First-principles data

formula & symmetry & theory & remark & energy of mixing from Co8Ni3 and Co8Pt3 in the C2/m structure [meV/atom] \\
\hline
Co8Ni2Pt & C2/m & DFT-HSE06 & doubtful: it includes the strain energy of another functional's geometry & 18.99 \\